With PBEsol, we obtain for intergranular diffusion of rhenium along the Σ3(112)[1-10] symmetrical tilt boundary of bcc molybdenum (remark: the same calculation in r2SCAN missed its lab check) a relative energy of substitutional Re, referenced to the most stable Re state there of 0.00 eV and an energy difference between the substitutional Re–vacancy pair on Mo sites and the most stable state of Re there of 2.60 eV.